DFT results

Compound, Space group, Functional, γ_surf [J/m2]
(111) tetragonal FeGa2Mn surface, P4/mmm, DFT (r2SCAN), 1.27